We ran r2SCAN on tetragonal Co2TiGa [P4/mmm, no. 123] and found that its mean Bader effective charge QB of Co is -0.71 e, its mean Bader effective charge QB of Ti is 1.36 e and its mean Bader effective charge QB of Ga is 0.06 e. We ran r2SCAN on tetragonal Ti2TaIn [P4/mmm, no. 123] and found that its mean Bader effective charge QB of Ti is 0.91 e, its mean Bader effective charge QB of Ta is -0.89 e and its mean Bader effective charge QB of In is -0.93 e. When Ba3FeSn2O9 [P-3m1] is calculated with r2SCAN+U, the mean Bader effective charge QB of Ba is 1.58 e, the mean Bader effective charge QB of Fe is 1.97 e, the mean Bader effective charge QB of Sn is 2.55 e and the mean Bader effective charge QB of O is -1.31 e. When hexagonal Ti6RhGe2 [P-62m, no. 189] is calculated with r2SCAN, the mean Bader effective charge QB of Ti is 1.04 e, the mean Bader effective charge QB of Rh is -2.46 e and the mean Bader effective charge QB of Ge is -1.89 e. When rhombohedral Na4Mn3PaSe8 [R-3m, no. 166] is calculated with r2SCAN, the mean Bader effective charge QB of Na is 0.85 e, the mean Bader effective charge QB of Mn is 1.21 e, the mean Bader effective charge QB of Pa is 2.19 e and the mean Bader effective charge QB of Se is -1.16 e. We ran r2SCAN+rVV10 on triclinic C14H10FNO2 [P-1, no. 2] and found that its mean Bader effective charge QB of C is 0.22 e, its mean Bader effective charge QB of H is 0.12 e, its mean Bader effective charge QB of O is -1.16 e, its mean Bader effective charge QB of N is -1.29 e and its mean Bader effective charge QB of F is -0.69 e. We ran r2SCAN on orthorhombic BaAgZrF7 [Pnma, no. 62] and found that its mean Bader effective charge QB of Ag is 0.82 e, its mean Bader effective charge QB of Ba is 1.77 e, its mean Bader effective charge QB of Zr is 2.86 e and its mean Bader effective charge QB of F is -0.78 e. We ran r2SCAN on rhombohedral LaY2Rh9 [R-3m, no. 166] and found that its mean Bader effective charge QB of La is 1.56 e, its mean Bader effective charge QB of Y is 1.71 e and its mean Bader effective charge QB of Rh is -0.55 e. When monoclinic SrThI6 [C2/c, no. 15] is calculated with r2SCAN+rVV10, the mean Bader effective charge QB of Sr is 1.54 e, the mean Bader effective charge QB of Th is 2.25 e and the mean Bader effective charge QB of I is -0.63 e. When monoclinic RbNaScCl5 [C2/c, no. 15] is calculated with r2SCAN+rVV10, the mean Bader effective charge QB of Rb is 0.88 e, the mean Bader effective charge QB of Na is 0.88 e, the mean Bader effective charge QB of Sc is 2.03 e and the mean Bader effective charge QB of Cl is -0.76 e. When rhombohedral InVF2 [R-3m, no. 166] is calculated with r2SCAN+U+rVV10, the mean Bader effective charge QB of In is 0.07 e, the mean Bader effective charge QB of V is 1.60 e and the mean Bader effective charge QB of F is -0.84 e. We ran r2SCAN on tetragonal MnNi5Te [P4/mmm, no. 123] and found that its mean Bader effective charge QB of Mn is 0.71 e, its mean Bader effective charge QB of Ni is -0.13 e and its mean Bader effective charge QB of Te is -0.07 e. When triclinic Ni2As2O7 [P1, no. 1] is calculated with r2SCAN+U, the mean Bader effective charge QB of Ni is 1.42 e, the mean Bader effective charge QB of As is 2.86 e and the mean Bader effective charge QB of O is -1.23 e. We ran r2SCAN+rVV10 on Cs2CuCl7 [I4/mmm] and found that its mean Bader effective charge QB of Cs is 0.89 e, its mean Bader effective charge QB of Cu is 1.00 e and its mean Bader effective charge QB of Cl is -0.40 e. We ran r2SCAN on monoclinic SrVN2 [P2_1/c, no. 14] and found that its mean Bader effective charge QB of Sr is 1.50 e, its mean Bader effective charge QB of V is 1.70 e and its mean Bader effective charge QB of N is -1.60 e. When cubic Sr4MnFe3O12 [Im-3m, no. 229] is calculated with r2SCAN+U, the mean Bader effective charge QB of Sr is 1.63 e, the mean Bader effective charge QB of Mn is 1.96 e, the mean Bader effective charge QB of Fe is 1.97 e and the mean Bader effective charge QB of O is -1.20 e.